Computed values

gas-phase dissociative ionization e⁻ + SbCl3(SMe2) → SbCl2(SMe2) + Cl⁺ + 2 e⁻ by CCSD(T)//ωB97X-D3(BJ) (remark: not checked against measurements) -> thermochemical threshold at 0 K 16.32 eV
freestanding (101)-oriented Hf0.5Zr0.5O2 thin film 8 cation layers thick, cut from the ferroelectric orthorhombic Pca2_1 phase, polarization along c, alternating Hf/Zr cation planes, biaxially strained by -3%, bare surfaces by LDA on r²SCAN+rVV10 geometries (remark: not checked against measurements; it may have no barrier to the lower form; only metastable) -> vacuum-level shift on going from the negatively to the positively polarised face -2.28 eV
gaseous TeMe(NEt2), name: (diethylamido)(methyl)tellurium by PBE0-D3(BJ)//ωB97X-D3(BJ) (remark: not checked against measurements) -> vertical ionization energy 7.61 eV, adiabatic electron affinity (optimised anion fragmented but still loosely held together) 0.49 eV
α-Bi2Se3, Ta-for-Bi substitution (TaBi), under the most favourable growth conditions for the dopant, Δμ_Ta = -1.35 eV and Δμ_Bi = 0 eV relative to the elemental phases by r²SCAN+rVV10 with HSE06 band edges (remark: not checked against measurements) -> formation energy (charge +2, Fermi level at VBM) -0.46 eV, E_form (E_F at midgap) 0.35 eV
a-Ga-Zn-O (cation ratio Ga:Zn = 5:1), Ga atom (bonded to 4 O at 1.81 to 1.90 Å) (the lower in coupling of 2 such), melt-quench model no. 7, without defects by r²SCAN with semicore states (remark: such values missed their lab check; a learned potential made the glass) -> nuclear quadrupole coupling constant C_Q of ⁷¹Ga -18.6 MHz
a-Ga-Zn-O (cation ratio Ga:Zn = 1:2), Zn atom (bonded to 4 O; 3.79 Å from the defect) at an O vacancy holding two H (charge 0; as two H on metals; the missing O was bonded to 2 Ga and 1 Zn; nearest metals Zn at 1.7 Å, Ga at 2.3 Å, Ga at 2.3 Å, Zn at 3.4 Å and Ga at 3.4 Å) by DFT (r2SCAN) (remark: not checked against measurements; a learned potential made the glass; with the core hole its sign may differ) -> initial-state ΔBE(Zn 1s) vs. the Zn mean in the defect-free film 0.44 eV, Zn 1s binding energy shift in the initial-state approximation, relative to the same atom without the defect 0.00 eV
sphalerite ZnSe, Se vacancy (VSe), spin state with total moment 1 μB for defect charge +1 and 0 μB for defect charge 0 by DD-r²SCAN (remark: one charge is never the lowest (negative U); one vibration describes it poorly; from an extrapolated curve; such barriers missed their lab check, and real ones can be far lower) -> electron capture barrier from Marcus theory (initial charge state +1) 0.02 eV, classical activation energy for hole capture at charge 0, from the CC diagram 0.01 eV, ΔE_b for h⁺ capture (Marcus), initial charge state 0 0.00 eV
(0001)-oriented wurtzite Al0.67Sc0.33N between short-circuited rhodium-terminated RhAl(001) electrodes, 8 cation planes thick, ordered alloy with zigzag chains of the rarer cation, CsCl-type RhAl strained to fit the film, abrupt single-domain model, polarized from bottom to top, with one N moved from the film's outermost layer into the electrode at the bottom interface, one per 83 Å², neutral cell, planes counted from the interface that the polarization points away from by r²SCAN+rVV10 (remark: not checked against measurements; the electrode is strained by up to 5.3%) -> band shift due to the defect at cation plane 7, relative to E_F -0.06 eV, band shift due to the defect at cation plane 8, relative to E_F -0.04 eV
H3O⁺-mediated Mo–O bond hydrolysis in MoO2(OH)–OMoO2OH (MoO3 cluster model) in aqueous solution, no additional explicit H2O molecules, 1 mol/L etchant, hydrolytic route by PBE0-D3(BJ)/SMD//B3LYP-D4 (remark: this method missed its lab check; rough, as its top isn't a saddle; the metal has fewer neighbors than in many solids, so may react far more easily than its film; the metal may hold too few waters; with so few waters the barrier may be far off; ωB97M-V's barriers on metals are below measured ones; forms with a further bridge, which can be much lower, were left out) -> effective activation Gibbs energy at 25 °C (maximum rise above the lowest preceding minimum, reactants included) 50.1 kJ mol⁻¹, log₁₀(k_TST/s⁻¹) per bond (25 °C, [etchant] = 1 M) 4.0
amorphous In-Ga-Zn oxide (In:Ga:Zn = 3:1:1), O atom (bonded to 2 In and 2 Zn; 3.93 Å from the defect) at an O vacancy with one H 2.9 Å away (charge -1; as H on metal; the missing O was bonded to 2 In, 1 Ga and 1 Zn; the metals nearest to the vacant site are In at 1.4 Å, Ga at 1.7 Å, In at 2.5 Å, Zn at 2.5 Å and In at 3.6 Å) by DFT (r2SCAN) (remark: such values missed their lab check; a learned potential made the glass; metals trap two of the electrons, and in HSE06 such forms are almost never as stable as charge +1) -> nuclear quadrupole coupling constant C_Q of ¹⁷O -2.24 MHz, quadrupole asymmetry parameter η 0.82
IrSi (Pnma), Fe migration by the vacancy mechanism, on Ir's site, paired with a vacancy of Ir, axes b < a < c by DFT (r2SCAN) (remark: this method missed its lab check; an upper bound) -> activation energy of diffusion at a fixed vacancy concentration 2.95 eV
β-Si3N4(0001) with 6.0 OH and 6.0 NH per nm², ordered monolayer of the silanetriol C11H27NO3Si (O-H* + R-Si(OH)3 → O-Si(OH)2R* + H2O, R = 11-aminoundecyl), 4 molecules per nm², 2 per cell by rev-vdW-DF2 (remark: this kind of calculation missed its lab check; such tilts were far too large; the silanes aren't cross-linked) -> mean polar angle of the tail axes w.r.t. the surface normal 43.5 degrees
corundum (Al2O3), Nb-for-Al substitution (NbAl), charge +1, spin 1/2, about C1 symmetry, nucleus: Al with 6 O at 1.85 to 1.98 Å, 3.59 Å from the atom with the most spin by r²SCAN on HSE06 geometries (remark: the isotropic part lacks core polarization) -> ²⁷Al Fermi contact coupling A_iso 14.0 MHz, ²⁷Al anisotropic hyperfine constant b (A∥ = a + 2b) 1.06 MHz
3C-GaP, H–Si complex (H_i–Si_Ga), charge +1, spin 1/2, about C3v symmetry, nucleus: P with 1 Si at 2.24 Å and 3 Ga at 2.38 to 2.41 Å, 4.31 Å from the atom with the most spin, mean of 3 alike by r²SCAN on HSE06 geometries (remark: this charge is never the stable one) -> local spin population from Voronoi analysis 0.021 electrons
thermal molybdenum ALD on Mo(111) with (EtC6H5)2Mo pulsed first and O2 second, doses: 10 Pa for 2 s then 100 Pa for 10 s, with 5 s purges, PhEt: ethylbenzene by a mean-field microkinetic model on r²SCAN+rVV10//rev-vdW-DF2 (worse than guessing on published processes) (remark: this model missed its lab check; the growth of metal is probably false, as such processes give oxides; the precursor already loosens a ligand as it lands; the model has no sink for the precursor's carbon, so any that stays limits growth; no sign that the precursor is stable; saturation is unsure, as dense layers rebuild the surface; near this end, growth that counts as self-limited may still rise with the dose) -> T_max of the ALD window (temperature scan from 50 to 400 °C) 400 °C
Mn-doped Si3Ge (P-4m2, 2.08% of Si sites substituted, 7.5×10²⁰ cm⁻³), ordered (non-random) alloy, ordered array of neutral dopants, site adjacent to 2 Si and 2 Ge atoms, undoped-host r2SCAN cell, site point group C2v, SOC off by TASK on r²SCAN geometries (remark: not checked against measurements; another form is close in energy, and other methods may prefer it; its carriers are neither clearly free nor bound) -> doping-induced conduction band edge shift (aligned at the host cores) 0.075 eV, Bloch character retained by the conduction band edge 92 %, atom-projected weight of Mn at the conduction band edge E_C 1.6 %, difference in conduction band edge energy between spin channels (minority minus majority) -0.010 eV
HI adsorbate on Rh(111) with an existing adlayer of 1.9 C5H4Me per nm², surface cell area 1.57 nm² by rev-vdW-DF2 (remark: a bond is so stretched that an adsorbate may be little more than its pieces; includes a transfer of charge that depends on the cell, and is probably overstated) -> Bader net charge Q_ads -0.43 e, work function shift upon adsorption 0.78 eV, harmonic ν_max of the adsorbate 1216 1/cm
adsorbed Al(C2H5)3 on a NiAl(110) surface terminated by aluminum and nickel and already carrying 1.2 acetylacetonate ligands per square nanometer, 1.64 nm² cell, acac: acetylacetonate by RPBE//rev-vdW-DF2 (remark: the same calculation in rev-vdW-DF2 missed its lab check on clean surfaces; the clean surface's cell may differ in width) -> ΔΔE_ads vs. clean surface (positive = weaker binding) 0.38 eV
otherwise clean Si(001)-2×1, reaction SnH2* → Sn* + H2(g) (elimination from an adsorbed fragment; the group's H leaves with one of its own H atoms) bridging the two atoms of one dimer (Si and Si), 2.36 nm² cell by rev-vdW-DF2//r²SCAN+rVV10 (remark: not checked against measurements) -> E_rxn to fully separated products -0.07 eV
HCOOH on an otherwise clean Ni(111) surface, 1.20 intact molecules per nm² by vdW-DF2 (remark: the same calculation in r2SCAN+rVV10 missed its lab check) -> ΔE_ads (negative means binding) -0.46 eV
B-Nb2O5, Cd-for-Nb substitution (CdNb) by DD-RSH-CAM -> (2+/+) thermodynamic transition level above the valence band edge 1.86 eV, (2+/+) thermodynamic transition level below the conduction band edge 2.96 eV, (+/0) thermodynamic transition level above the valence band edge 2.11 eV, (+/0) thermodynamic transition level below the conduction band edge 2.71 eV, (0/2-) thermodynamic transition level above the valence band edge 2.15 eV, (0/2-) thermodynamic transition level below the conduction band edge 2.67 eV
the reaction Ti(CH3)Cl3* → TiCl3* + CH3* on Al-terminated γ-TiAl(110) precovered with 17.5 Al per nm², 1.37 nm² cell by harmonic transition-state theory on rev-vdW-DF2 (remark: this method missed its lab check on clean surfaces' barriers; the path may rise further; only an estimate, as no saddle converged; may be too fast, as any rise to the separated fragments isn't counted) -> log10(k_f/s⁻¹) at 200 °C 11.5, log10(k_f/s⁻¹) at 300 °C 11.7, log10(k_f/s⁻¹) at 400 °C 11.8, log10 of the reactive sticking probability at 300 °C -0.6
N on O's site with added F near the interface of amorphous SiO2 on amorphous InGaZnO4, 6.5 Å into the amorphous InGaZnO4 from interface 1 by DFT (r2SCAN) (remark: one site in one model; the glass itself may hold the carrier; includes a wider rearrangement of the stack; an unsure charge correction; the same calculation in HSE06 missed its lab check) -> defect level (+4/+3) above E_V of a-InGaZnO4 1.19 eV
ZrSiO4 (I41/amd), Ta at an interstitial site (Ta_i), optimal growth conditions for doping, Ta at -0.46 eV on a chemical-potential scale where the pure element is 0 by r²SCAN with HSE06 band edges (remark: a lower state may be missing; not checked against measurements) -> formation energy (charge +2, Fermi level at VBM) -1.35 eV, formation energy (charge +1, Fermi level at VBM) 3.07 eV, formation energy (charge 0, Fermi level at VBM) 8.07 eV, formation energy (charge -2, Fermi level at VBM) 19.42 eV, formation energy (charge -3, Fermi level at VBM) 25.39 eV, formation energy (charge -4, Fermi level at VBM) 32.26 eV